Task: estimate the r2SCAN+U result for orthorhombic BiMnO$_{3}$.
Answer: bulk over shear modulus 2.47, longitudinal sound speed 5.20 km/s, transverse sound speed 2.67 km/s, mean sound speed 2.99 km/s, Debye temperature 387 K and minimum lattice thermal conductivity 1.1 W/(m K)

Q: What does r2SCAN give for PdAu14Ga [Amm2]?
A: The volume is 17 Å³/atom.

Q: What does r2SCAN give for AuCuPd$_{4}$ [P4/mmm]?
A: The nearest neighbours (Pd–Cu) is 2.60 Å, the nearest neighbours (Au–Au) is 2.78 Å and the nearest neighbours (Pd–Pd) is 2.78 Å.

Task: estimate the r2SCAN result for phenakite (Be$_{2}$O$_{4}$Si).
Answer: mean electron mass 0.52 m_e